First-principles data

With r²SCAN, we obtain for rhombohedral Sc7Ta2N7 [R3m, No. 160] a V/N of 12.4 Å³/atom.

With RPBE, we obtain for the L12 Ni3Ge (111) surface (slab: large) a F adsorption energy (RPBE) of -0.13 eV.

Calculations on tetragonal Bi9VO16 [P4/n, No. 85] with r²SCAN yield a total magnetic moment per atom of 0.00 μ_B/atom.

With r²SCAN, we obtain for tetragonal CoNi4 [I4/m, No. 87] a D_calc of 9.25 g/cm3, a decomposition energy (negative if stable) of 18 meV/atom, a cohesive energy (E_coh) of 4.66 eV per atom and an electronic DOS g(EF) of 1.21 per eV per atom.

Calculations on Os2BeSi2 [I4/mmm] with GGA-PBEsol yield a V/N of 12.1 Å³/atom.

With r²SCAN, we obtain for ZrNi4P2 [P42/mnm] a V/N of 12.0 Å³/atom.

Calculations on FePd [C2/m] with r²SCAN yield a D_calc of 9.80 g/cm3, a decomposition energy (negative if stable) of 37 meV/atom, a cohesive energy (E_coh) of 4.47 eV per atom and an electronic DOS g(EF) of 0.67 per eV per atom.

Calculations on cubic Mo2O3 (molybdenum sesquioxide) [Ia-3, No. 206] with r2SCAN+U yield a shear modulus of 60 GPa and a Young's modulus of elasticity of 162 GPa.

With r2SCAN with the RPA's correction, we obtain for a neutral Pd vacancy in ScPd2Cd [Fm-3m] a V_Pd formation energy (RPA-corrected) of 1.69 eV.

With r2SCAN+rVV10, quasi-harmonic to first order, we obtain for tetragonal Cs2ZnTe2 [P42/mcm, No. 132] an αV/3 at room temperature (r2SCAN) of 23.7 ppm/K, a r2SCAN Grüneisen parameter γ at room temperature of 1.16, an αV BT (300 K, r²SCAN) of 1.13 MPa/K, a r2SCAN a-axis CTE at room temperature of 27.9 ppm/K, an αb (300 K, r2SCAN) of 27.9 ppm/K and an axial thermal expansivity (1/c)(dc/dT) at room temperature from the r2SCAN meta-GGA of 15.4 ppm/K.

Calculations on triclinic Bi8Mo4O23(O2) [P1, No. 1] with r2SCAN+rVV10 yield a V/N of 14.6 Å³/atom.

Calculations on tetragonal ThMo2O8 (thorium molybdate) [P4/mcc, No. 124] with r²SCAN yield a K0 of 30 GPa.

Calculations on hexagonal TaV3Se8 [P-6m2, No. 187] with r2SCAN+rVV10 yield a V/N of 21.0 Å³/atom.

Calculations on rhombohedral HgBe3Br6 [R-3, No. 148] with r2SCAN+rVV10 yield a V/N of 28.2 Å³/atom.

Calculations on tetragonal CaY14HfON15 [P4/mmm, No. 123] with r2SCAN+D4 yield a formation enthalpy of -2.10 eV per atom.

Calculations on Bi2SCl4 [I4/mcm] with r2SCAN+D4 yield a total magnetic moment per atom of 0.00 μ_B/atom.

Calculations on tetragonal CdSiP2 (cadmium silicon phosphide) [I-42d, No. 122] with HSE yield a V/N of 21.2 Å³/atom.

Calculations on the orthorhombic Zr2Ru5Ga2 (110) surface [Cmcm, No. 63] with r²SCAN yield a work function of 4.28 eV.

With r²SCAN, we obtain for the (210) surface of ScRhB2 [Pnma] a work function of 3.75 eV.

Calculations on hexagonal MgNiSi [P63mc, No. 186] with r²SCAN yield a formation enthalpy of -0.30 eV per atom.

With r²SCAN, we obtain for LuHf2TaC4 [R-3m] a shear modulus of 183 GPa and a Young's modulus of elasticity of 435 GPa.

With r²SCAN, we obtain for the (110) facet of cubic CaCl2 (calcium chloride) [Pa-3, No. 205] a specific surface energy of 0.35 J m⁻².

Calculations on triclinic HfNbO4 [P-1, No. 2] with r²SCAN yield a formation enthalpy of -3.28 eV per atom.

With r2SCAN+rVV10, we obtain for Zn2InAsSe2 [Pmn21] a formation enthalpy of -0.65 eV per atom.

Calculations on orthorhombic Sr2ZrSnSi2O10 [Pna21, No. 33] with HSE06, of the electrons alone, at long wavelengths yield a birefringence Δn of 0.022 and a RI of 1.702.

With r2SCAN+U, we obtain for rhombohedral SrMn4(PO4)6 [R-3, No. 148] a total magnetic moment per atom of 0.00 μ_B/atom.

Calculations on triclinic Zr16O7N17 [P1, No. 1] with r²SCAN yield a V/N of 13.1 Å³/atom.

Calculations on triclinic GdAg8In7Te12Se4 [P1, No. 1] with r2SCAN+rVV10 yield a D_calc of 5.91 g/cm3, a decomposition energy (negative if stable) of 62 meV/atom and a cohesive energy (E_coh) of 3.21 eV per atom.

Calculations on orthorhombic CdHSF [Pmn21, No. 31] with evGW0 yield a calculated bandgap of 3.50 eV.

With r²SCAN, we obtain for the monoclinic BiAsO3 (110) surface [P21/c, No. 14] an IP of 5.31 eV.

With r²SCAN, we obtain for the L21 Cu2HfAl (331) surface a specific surface energy of 2.01 J m⁻².

With r²SCAN, we obtain for the cubic Mg4Ir7Ge6 (111) surface [Im-3m, No. 229] (remark: on (111), nearest to Ir and Mg) an activation barrier Ea for H2O(ads) dissociation calculated with the r2SCAN functional of 0.58 eV and an energy of the H2O dissociation transition state with the r2SCAN functional of -0.22 eV.